Computed values

| Compound | Space group | Case | Functional | Result |
|---|---|---|---|---|
| Nb6Ru7 | R-3m | - | r2SCAN meta-GGA | volume 15.8 Å³ per atom |
| IrRuCaSi2 | I-4m2, #119 | - | r2SCAN meta-GGA | lattice constant a 4.143 Å; lattice constant c 9.777 Å |
| Cu6Ni6AgCo2 | Fmm2, #42 | - | DFT (PBEsol) | density of states within about 0.4 eV of the Fermi level 0.992 states/eV per atom; spin polarisation near the Fermi level -52.04 %; largest spin moment on one atom 1.704 μB; energy of mixing from CoNi2Cu2 and AgNi2Cu2 in the I4mm structure 23.99 meV/atom |
| Au9Ag3Pd2Mg2 | C2, #5 | - | EAM (force field) | volume 17.0 Å³ per atom |
| InBi3Se6 | Cm, #8 | bismuth-site germanium (Ge_Bi) (site 1 of 3), substitution level 1/9 | HSE06+D3(BJ) | calculated gap between filled and empty levels 0.000 eV |
| AgAl5 | P-3m1 | (10-10) surface, 9.9 Å film | DFT-LDA | density of states within about 0.2 eV of the Fermi level 0.378 states/eV per atom |
| Sc4TiMnNi6 | P-3m1 | - | PBEsol+DMFT | largest lasting moment of a d shell in the paramagnet 2.802 μB; largest instantaneous moment of a d shell 3.131 μB |
| wolframite-type iron(II) tungstate | - | (001) slab, 4.9 Å slab | r²SCAN+rVV10 | largest spin moment on one atom 3.359 μB |
| Ir2Ca3Ge4 | C2/m, #12 | iridium-site manganese (Mn_Ir), substitution level 1/8 | r2SCAN meta-GGA | density of states within about 0.4 eV of the Fermi level 0.409 states/eV per atom; spin polarisation near the Fermi level -3.70 %; net spin moment of the cell 3.648 μB; largest spin moment on one atom 3.793 μB |
| Ge2BiSbSe5 | Cm, #8 | - | PET-MAD-S 1.6 (machine-learned potential) | formation energy -0.23 eV per atom |
| In5Rh4Ir | P4/mmm, #123 | (110) slab, 8.8 Å slab | DFT (PBEsol) | density of states within about 0.2 eV of the Fermi level 0.572 states/eV per atom |
| SnRh4Sc5 | P4/mmm, #123 | neutral tin on the rhodium site (Sn_Rh) (site 2 of 2), relative to the pure elements, supercell of 40 atoms | r2SCAN meta-GGA | formation energy 1.77 eV |